Calculated properties

Hf1 Pd1 Si1 (#62), Ta$_{\mathrm{Hf}}$ defect, 1 in 16 / DFT (LDA) (remark: doubtful: it includes the strain energy of another functional's geometry) / substitution energy 1.1 eV